Calculated properties

Calculations on a neutral O interstitial in Hf2CrSi2 (space group P4/mbm) (30-atom cell, from the pure elements) with PBEsol yield an energy of formation of -3.58 eV.